First-principles data

Formula, Case, Theory, Remark, Segregation energy from a substitutional site in bulk Ru (negative if bound) (most stable site) [eV]
"Ge at the [1-100](11-23) STGB in hcp Ru (tilt axis [1-100], boundary plane (11-23))", one segregated atom for every 0.83 nm² of boundary, RPBE, the same calculation in r2SCAN missed its lab check, -1.00